First-principles data

Al3 N6 Sc2 Y1 (Cm, monoclinic)
functional: PBE
mean electron effective mass: 0.52 electron masses